Computed values

formula	system	method	remark	binding energy offset of the hafnium 4f7/2 photoemission peak from the substrate's own peak [eV]
amorphous HfO2 with 6.7 F per nm²	surface Hf atom (bonded to 3 O and 4 F, and to N of the adsorbate; 2.7 Å below the adsorbate-free surface's top heavy atom) beside intact adsorbed aniline, coverage 0.84 per nm²	PBEsol ΔSCF on r²SCAN+rVV10 geometries	its lab check passed, but had no case like this; one small patch, and a learned potential made the glass; the surface is metastable, as it has a lower form; less sure for a transition metal in a compound	0.71